Calculated properties

Calculations on Hf on In's site next to Zn on Ga's site in InGaZnO4 (space group P2/m) (with its cations ordered, in its lowest form at each charge) with DFT-HSE06 (remark: not checked against measurements) yield a ΔE^f (q = 0, hydrostatic, ΔV/V0 = -1.5%) of 27 meV, a ΔE^f (q = 0, hydrostatic, ΔV/V0 = +1.5%) of -31 meV, a ΔE_form (-2% biaxial strain, (001) plane, q = 0) of 52 meV, a ΔE_form (+2% biaxial strain, (001) plane, q = 0) of -51 meV, a change in defect formation energy at -1% strain under uniaxial stress along [100], charge state 0 of 9 meV and a change in defect formation energy at +1% strain under uniaxial stress along [100], charge state 0 of -10 meV. Calculations on the reaction Si-O + HCl → Si-Cl + H-O of one molecule with one Si-O bond in vitreous SiO2 (one bond chosen as representative, 1.61 Å long, coordination 4 O at the attacked Si and 2 Si at the leaving O, angle at that O 158°) with r²SCAN+rVV10 (remark: a learned potential made the glass) yield a calculated Γ-point band gap of the cell before the molecule is introduced of 6.23 eV, a calculated HOMO–LUMO gap of the reactant-complex cell at Γ of 6.06 eV, a calculated zone-center band gap of the transition-state supercell of 5.49 eV and a calculated Γ-point electronic gap of the cell in the reaction's final state of 6.05 eV.